{"compound": "molybdenite (MoS2)", "space_group": "P63/mmc", "system": "C–Ta complex (C_S–Ta_Mo)", "method": "r2SCAN", "transition level above valence band (-1/-2) [eV]": 0.89}
{"compound": "Ti2Ga3", "space_group": "P4/m", "system": "(110) surface, ending in Ti over 2 Ga and, on the other side, ending in Ga over TiGa", "method": "r2SCAN", "mean surface energy [J/m²]": 1.67, "mean tensile surface stress averaged over directions [N/m]": 2.0}
{"compound": "sapphire (Al2O3)", "system": "C-for-Al substitution", "method": "HSE06", "transition level above valence band (+3/+2) [eV]": 0.26, "transition level below conduction band (+3/+2) [eV]": 7.85, "transition level above valence band (+2/+1) [eV]": 0.60, "transition level below conduction band (+2/+1) [eV]": 7.51, "transition level above valence band (+1/0) [eV]": 4.75, "transition level below conduction band (+1/0) [eV]": 3.36}
{"compound": "Zr5GaSn3", "space_group": "P63/mcm", "system": "(10-11) surface, ending in half a plane of Zr2Ga over Sn", "method": "r2SCAN", "tensile surface stress averaged over directions [N/m]": 1.4}
{"compound": "gamma-Ge3N4", "space_group": "Fd-3m", "system": "Si on N's site", "method": "HSE06", "remark": "further charges may be stable", "transition level above valence band (+3/+1) [eV]": 1.64, "transition level below conduction band (+3/+1) [eV]": 1.80, "transition level above valence band (+1/0) [eV]": 2.94, "transition level below conduction band (+1/0) [eV]": 0.50, "transition level above valence band (0/-1) [eV]": 3.13, "transition level below conduction band (0/-1) [eV]": 0.31}
{"compound": "Ti0.75Mn0.25B2", "space_group": "P6/mmm", "system": "substitutionally disordered alloy", "method": "r2SCAN", "mean sizes of spin moments in atomic spheres (Mn) [μB]": 3.04}
{"compound": "Sr3IrO6", "space_group": "R-3", "system": "Sr vacancy diffusion, ion charge: 2, path: the easiest", "method": "r2SCAN on a learned potential's paths", "migration barrier [eV]": 1.16}
{"compound": "HgZnS2", "space_group": "Cm", "system": "(010) surface plane, terminated by HgZnS2 over HgZnS2, from the bulk band edges", "method": "HSE06", "ionization energy [eV]": 6.30}